We ran rev-vdW-DF2 on the neutral point defect V_As (site 2 of 5) in In3Ga3PAs5 in Pm (24-atom cell, from the pure elements) (remark: doubtful: it includes the strain energy of another functional's geometry) and found that its formation enthalpy is 2.51 eV.
When a neutral In interstitial in InGa3As2Sb2 in Pmm2 (32-atom cell, from the pure elements) is calculated with PET-OMat-S (machine-learned potential), the formation enthalpy is 1.96 eV.
We ran r2SCAN meta-GGA on the neutral point defect V_Y in yttrium silicide Y4Si3 in I-43d (28-atom cell, Si-rich) and found that its formation enthalpy is 2.53 eV.
When the neutral point defect O_i in intermetallic Fe4CoAl5 in P4/mmm (40-atom cell, from the pure elements) is calculated with GGA-PBEsol, the formation enthalpy is -0.87 eV.
We ran optB88-vdW on a neutral Ga-on-Al antisite (next to 4 Sb) in Ga4Al2AsSb5 in P1 (36-atom cell, from the pure elements) (remark: doubtful: it includes the strain energy of another functional's geometry) and found that its formation enthalpy is 0.17 eV.
When the neutral point defect V_Sn in palladium tin sulfide Pd3Sn2S2 in I213 (28-atom cell, from the pure elements) is calculated with r2SCAN+D3(BJ) (remark: doubtful: the cells may differ in a second way, such as a distortion that only some of them made, so their differences needn't come from the stated change), the formation enthalpy is 1.45 eV.
We ran vdW-DF2 on the neutral point defect V_Ni (site 3 of 4) in intermetallic TiNi9Zn2 in P4/mmm (48-atom cell, from the pure elements) (remark: doubtful: it includes the strain energy of another functional's geometry) and found that its formation enthalpy is 0.39 eV.
We ran optB88-vdW on the neutral point defect V_Mo (next to 4 Ta and 4 W) in intermetallic Ta3W2Mo4 in P-3m1 (36-atom cell, from the pure elements) (remark: doubtful: it includes the strain energy of another functional's geometry) and found that its formation enthalpy is 3.46 eV.
We ran r2SCAN+SOC on the neutral point defect V_Zn in cadmium mercury zinc selenide CdHgZn2Se4 in Pmm2 (32-atom cell, from the pure elements) (remark: doubtful: it includes the strain energy of another functional's geometry) and found that its formation enthalpy is 3.44 eV.
We ran optB88-vdW on the neutral point defect V_Al (next to 4 Ag and 8 Al) in intermetallic Ag3Al5 in P2/m (32-atom cell, Ag-rich) (remark: doubtful: it includes the strain energy of another functional's geometry) and found that its formation enthalpy is 0.35 eV.
We ran r2SCAN+D3(BJ) on the neutral point defect S_Sn (next to 4 S and 2 Se) in Sn4S3Se4Te in Pm (24-atom cell, from the pure elements) and found that its formation enthalpy is 2.95 eV.
When a neutral Sc vacancy (next to 5 Bi and 1 Te) in Sc5Bi4Te in I4/m (30-atom cell, from the pure elements) is calculated with r2SCAN+D3(BJ), the formation enthalpy is 2.14 eV.
When the neutral point defect Ca_Ru in calcium ruthenium oxide CaRu2O6 in P-31m (27-atom cell, from the pure elements) is calculated with GGA-PBEsol (remark: doubtful: a missing or small moment may come from starting with too little spin, or none), the formation enthalpy is -1.97 eV.
When the neutral point defect V_Sn in zinc tin arsenide Zn2SnAs3 in Cc (36-atom cell, from the pure elements) is calculated with r2SCAN+rVV10 (remark: doubtful: it includes the strain energy of another functional's geometry), the formation enthalpy is 1.49 eV.
When the neutral point defect V_Se (site 5 of 6) in TaMo3Se6Te2 in P1 (24-atom cell, from the pure elements) is calculated with SevenNet-l3i5 (machine-learned potential) (remark: doubtful: it includes the strain energy of another functional's geometry), the formation enthalpy is 2.59 eV.
We ran PBEsol+SOC on the neutral point defect V_Sn (site 2 of 3) in ordered Sn0.5Ge0.5 in P21 (24-atom cell, Sn-rich) (remark: doubtful: it includes the strain energy of another functional's geometry) and found that its formation enthalpy is 1.71 eV.
When the neutral point defect Y_Ba in intermetallic Ba2YAg3Bi4 in P-4m2 (30-atom cell, from the pure elements) is calculated with GGA-PBEsol (remark: doubtful), the formation enthalpy is 1.66 eV.
We ran HSE06 hybrid DFT on a neutral Cu vacancy (site 3 of 3) in AgCu7 in Cmmm (32-atom cell, Cu-rich) (remark: doubtful: it includes the strain energy of another functional's geometry) and found that its formation enthalpy is 0.82 eV.
When the neutral point defect Cd_i in francium cadmium chloride FrCdCl3 in Pm-3m (40-atom cell, from the pure elements) is calculated with GGA-PBEsol (remark: doubtful), the formation enthalpy is 2.86 eV.
When the neutral point defect V_Si (5-fold site) in calcium platinum gallium silicide Ca2Pt7GaSi3 in I-4m2 (26-atom cell, from the pure elements) is calculated with r2SCAN meta-GGA, the formation enthalpy is 3.10 eV.
When a neutral K vacancy in K2Pb2O3 in I213 (28-atom cell, from the pure elements) is calculated with HSE06 hybrid DFT (remark: doubtful: it includes the strain energy of another functional's geometry), the formation enthalpy is 3.30 eV.
We ran PET-MAD-S 1.6 (machine-learned potential) on a neutral H interstitial in CaTaPd6 in P4/mmm (32-atom cell, from the pure elements) and found that its formation enthalpy is 0.08 eV.
When a neutral Mo vacancy (site 1 of 2) in Mo2Ru3Co3 in Amm2 (32-atom cell, from the pure elements) is calculated with r2SCAN meta-GGA, the formation enthalpy is 3.60 eV.
When the neutral point defect As_P in InAlPAs in P-4m2 (32-atom cell, from the pure elements) is calculated with PET-OMAD-S+D3(BJ) (machine-learned potential), the formation enthalpy is 0.17 eV.
When the neutral point defect V_Ag (site 2 of 4) in intermetallic Ag9In2Bi in P4/mmm (24-atom cell, from the pure elements) is calculated with GGA-PBEsol, the formation enthalpy is 0.74 eV.
We ran BEEF-vdW on the neutral point defect V_Al in indium gallium aluminum nitride In2GaAlN4 in Amm2 (32-atom cell, from the pure elements) (remark: doubtful: it includes the strain energy of another functional's geometry) and found that its formation enthalpy is 8.32 eV.
We ran HSE06 hybrid DFT on a neutral Zr vacancy (site 2 of 2) in Zr8ZnN4 in P-1 (26-atom cell, from the pure elements) (remark: doubtful: it includes the strain energy of another functional's geometry) and found that its formation enthalpy is 3.88 eV.
We ran GGA-PBEsol on the neutral point defect V_Cu (next to 5 Al, 6 Cu and 1 Ga) in intermetallic Cu7GaAl4 in P-1 (24-atom cell, from the pure elements) and found that its formation enthalpy is 0.90 eV.
We ran r2SCAN meta-GGA on a neutral As vacancy (site 2 of 2) in B5P2As2Sb in R3m (30-atom cell, from the pure elements) and found that its formation enthalpy is 5.71 eV.
We ran PET-OMat-S (machine-learned potential) on the neutral point defect V_Si (next to 2 Ge, 2 Mo, 2 Si and 2 Ta) in TaMo3Ge4Si4 in Pm (24-atom cell, from the pure elements) and found that its formation enthalpy is 2.29 eV.
We ran MACE-MPA-0 (machine-learned potential) on the neutral point defect Mn_Zn in manganese iron zinc nitride MnFe2ZnN in P4/mmm (30-atom cell, from the pure elements) and found that its formation enthalpy is 0.60 eV.
When a neutral In vacancy (next to 3 As and 1 P) in In2Ga3P4As in Cm (30-atom cell, from the pure elements) is calculated with SCAN (remark: doubtful: it includes the strain energy of another functional's geometry), the formation enthalpy is 2.71 eV.